DFT results

PaLi₂K₂Se₄ (C2/m, #12) by r²SCAN+rVV10 -> magnitude of C_Q(Li) 0.032 MHz, highest zero-field quadrupole resonance frequency of the Li nuclei 0.018 MHz
FeRh4CuIn2 (P4/mmm) by DFT-r2SCAN -> L* 81, a* (CIELAB colour) 0.00, colour coordinate b* 2, CIELAB chroma C* 2